{"compound": "freestanding 2H-WSe2 (monolayer, 2% biaxial tensile strain) with one adsorbed F atom", "method": "HSE", "remark": "such sites, shapes and spins missed their lab check", "elevation of the fluorine atom above the sheet's outer plane of atoms with charge 0 [Å]": 1.75, "net Bader charge of F in the 0 charge state [e]": -0.60, "total spin magnetisation (q = -1) [Bohr magnetons]": 0.0, "nearest-neighbour F–Se distance in charge state -1 [Å]": 2.52, "elevation of the fluorine atom above the sheet's outer plane of atoms with charge -1 [Å]": 1.67, "net Bader charge of F in the -1 charge state [e]": -0.80}